Computed values

Within DFT (r2SCAN), Zr2NiP (P21/m) is found to have a crystal density of 6.77 g/cm^3, an energy relative to the most stable decomposition products of -34 meV/atom, a crystal binding energy relative to isolated atoms of 5.94 eV atom⁻¹ and a density of states at the Fermi level of 0.59 per eV per atom.
Within DFT (r2SCAN), Ag(OH)F (Cc) is found to have a crystal density of 5.18 g/cm^3, an energy relative to the most stable decomposition products of 40 meV/atom and a crystal binding energy relative to isolated atoms of 3.16 eV atom⁻¹.
Ta2Ni6B7 (P-3) was studied in DFT (PBE), where its crystal density equals 9.40 g/cm^3, its crystal binding energy relative to isolated atoms equals 6.29 eV atom⁻¹ and its density of states at the Fermi level equals 0.51 per eV per atom.
Ni2Te (R-3m) was studied in DFT (LDA), where its crystal density equals 8.18 g/cm^3 and its density of states at the Fermi level equals 0.61 per eV per atom.